compound  symmetry  theory  result  measured
lautite (CuAsS)  Pnma  DFT (PBEsol)  calculated density 5.00 g/cm³; decomposition energy ΔEd (compound minus competing phases) 9 meV atom⁻¹; N(EF) 0.06 per eV per atom  CuAsS (lautite, Pna21): density = 4.9 g/cm³ (measured)
AgCuTe₃Zr  C2/m  r2SCAN+rVV10  calculated density 6.73 g/cm³; decomposition energy ΔEd (compound minus competing phases) -6 meV atom⁻¹; E_coh per atom 4.05 eV/atom  -
Ni3Si2  Cmcm  r2SCAN meta-GGA  calculated density 6.94 g/cm³; decomposition energy ΔEd (compound minus competing phases) 3 meV atom⁻¹; E_coh per atom 5.16 eV/atom; N(EF) 0.29 per eV per atom  Ni3Si2 (orthorhombic, Cmc21): density = 6.71 g/cm³ (calculated from X-ray lattice constants)
Ge₂MnSe₄  R3̄m  r2SCAN+rVV10  calculated density 5.62 g/cm³; decomposition energy ΔEd (compound minus competing phases) 32 meV atom⁻¹; E_coh per atom 3.63 eV/atom; N(EF) 0.26 per eV per atom  -
alpha-Fe₂O₃  -  r2SCAN+U  calculated density 5.23 g/cm³  density = 5.2 g/cm³ (hematite, 298 K)
Al₉Nb₇  P4/mmm  r2SCAN meta-GGA  calculated density 5.62 g/cm³; decomposition energy ΔEd (compound minus competing phases) 92 meV atom⁻¹; E_coh per atom 5.16 eV/atom; N(EF) 0.58 per eV per atom  -
wolframite-type MoNiO₄  P2/c  r2SCAN+U  calculated density 5.69 g/cm³; decomposition energy ΔEd (compound minus competing phases) -65 meV atom⁻¹  -
Li₃Mn₃O₁₀Ti₂  C2/m  r2SCAN+U  calculated density 3.89 g/cm³; decomposition energy ΔEd (compound minus competing phases) 66 meV atom⁻¹  -
BiSbTe₃  R3m  r2SCAN+D4  calculated density 6.91 g/cm³; decomposition energy ΔEd (compound minus competing phases) 2 meV atom⁻¹  -
La₅Si₃  I4/mcm  r2SCAN meta-GGA  calculated density 5.71 g/cm³; decomposition energy ΔEd (compound minus competing phases) -10 meV atom⁻¹; E_coh per atom 4.88 eV/atom; N(EF) 0.66 per eV per atom  density = 5.828 g/cm³ (X-ray)
Ca3Ni4Ga4  I-43m  r2SCAN meta-GGA  calculated density 5.36 g/cm³; decomposition energy ΔEd (compound minus competing phases) -37 meV atom⁻¹; E_coh per atom 3.80 eV/atom; N(EF) 0.40 per eV per atom  -
Ni₄Si₇Ti₄  I4/mmm  r2SCAN meta-GGA  calculated density 5.39 g/cm³; decomposition energy ΔEd (compound minus competing phases) -12 meV atom⁻¹; E_coh per atom 5.39 eV/atom; N(EF) 0.51 per eV per atom  -